Calculated properties

[DFT (PBEsol)] As2Se5 in Fdd2: lattice constant a = 11.75 Å, lattice constant b = 29.69 Å, lattice constant c = 5.896 Å
[r2SCAN meta-GGA] Ag4Al5 in C2/m, palladium-on-silver substitution (next to 5 Ag and 7 Al), 1 out of 12 (remark: doubtful): substitution energy = -1.7 eV
[SOGGA] (100) Pd2NiF8 surface in C2/m, 4.5 Å thick film (remark: not the ground state; doubtful: it includes the strain energy of another functional's geometry): surface energy = 0.7 J/m²
[r2SCAN meta-GGA] GaAlAsSb in Cm: lattice constant a = 5.918 Å, lattice constant b = 5.335 Å, lattice constant c = 6.033 Å, density = 5.813 g/cm³, mean distance to the nearest neighbour = 2.634 Å, β of the conventional cell = 118.4 °
[AM05] TiNb5Al2C4 in P3m1, tin-on-niobium substitution (site 2 of 5), 1 out of 20 (remark: doubtful: it includes the strain energy of another functional's geometry): substitution energy = 3.9 eV
[PET-OMat-S (machine-learned potential)] Sc2MgGa in Fm-3m: volume = 20 Å³ per atom
[r2SCAN meta-GGA] (010) Mg2Ta2O7 surface in P-1, 10.3 Å thick film: surface energy = 1.0 J/m²
[WC] MgLaCuGa2 in I-4m2, (100) surface, 6.4 Å film: calculated band gap = 0.0 eV